Calculated properties

With r²SCAN, we obtain for YNi2TaO6 (R3) a magnetic moment per atom of 0.0 μB per atom. With MS-PBEl, we obtain for VAu2 (Cmcm) ((001) plane strained biaxially by -1.5%) a magnetic moment per atom of 0.0 μB per atom. With MGGAC, we obtain for CrPt5 (Cmmm) a magnetic moment per atom of 0.6 μB per atom. Calculations on Co2Ru2Ni3 (R3m) with GGA-PBEsol (remark: doubtful) yield a magnetic moment per atom of 0.6 μB per atom. With GGA-PBEsol, we obtain for Mn5Fe2Co3 (P4/mmm) (+1% biaxial strain in the (100) plane) a magnetic moment per atom of 1.8 μB per atom. Calculations on SrMn2Al9 (P6/mmm) with DFT-LDA yield a magnetic moment per atom of 0.2 μB per atom. Calculations on C14H8Fe2N6O4S4 (P-1) (at 8 GPa) with LDA+U yield a magnetic moment per atom of 0.1 μB per atom. Calculations on BiVCl6 (R-3) (under uniaxial strain of +1% in the [0001] direction) with GGA-PBEsol yield a magnetic moment per atom of 0.2 μB per atom. With GGA-PBEsol, we obtain for TiCo5As (P4/mmm) a magnetic moment per atom of 0.4 μB per atom. With r2SCAN+SOC, we obtain for manganese aluminum (Pm-3m) a magnetic moment per atom of 1.6 μB per atom. As measured, FeRh2Ge (phase not stated) has a saturation moment per atom of 0.547 μB (77 K, in 3 kOe). With DFT-LDA, we obtain for FeRh2Ge (Fm-3m) a magnetic moment per atom of 0.8 μB per atom. With HSE, we obtain for Pu4As3P (Pm-3m) (+1% biaxial strain in the (001) plane) (remark: doubtful: the cells may be in different spin or electronic states, so their differences needn't come from the stated change) a magnetic moment per atom of 2.5 μB per atom. With GGA-PBEsol, we obtain for Co6Pd2Sn3Sb (Pmm2) a magnetic moment per atom of 0.4 μB per atom. With GGA-PBEsol, we obtain for Mn2Pt3Ni2 (R3m) a magnetic moment per atom of 1.2 μB per atom. With HSE, we obtain for Rb3NiO2 (P42/mnm) (under uniaxial strain of +2.25% in the [110] direction) a magnetic moment per atom of 0.2 μB per atom. Calculations on TiIrCoCu (F-43m) with vdW-DF-cx yield a magnetic moment per atom of 0.1 μB per atom. Calculations on VCu3 (Pm-3m) with r²SCAN yield a magnetic moment per atom of 0.8 μB per atom. Calculations on Fe3Co4Ge2 (P-3m1) with EV93 yield a magnetic moment per atom of 1.5 μB per atom. Experiment gives MnB2 (P6/mmm) a saturation moment per atom of 0.0833 μB (AlB2 type, bulk magnetic measurements). With DFT-LDA, we obtain for AlB2-type MnB2 (P6/mmm) (remark: not the ground state) a magnetic moment per atom of 0.6 μB per atom. Calculations on NbCo3NiAg (Cc) with r²SCAN yield a magnetic moment per atom of 0.7 μB per atom. With DFT-LDA, we obtain for UCo2Ge2 (I4/mmm) ((001) plane strained biaxially by +0.8%) (remark: doubtful: the cell isn't fully relaxed) a magnetic moment per atom of 0.5 μB per atom. With rev-vdW-DF2, we obtain for TiCo4Ni (F-43m) a magnetic moment per atom of 0.9 μB per atom. With BEEF-vdW, we obtain for Fe5Ga4Si (P4/mmm) (in the Fe5Al4Si lattice) a magnetic moment per atom of 0.2 μB per atom. With HSE, we obtain for Chevrel-phase NpMo6Se8 (ε_biax = +1.5% in the (0001) plane, all other strains zero) a magnetic moment per atom of 0.2 μB per atom.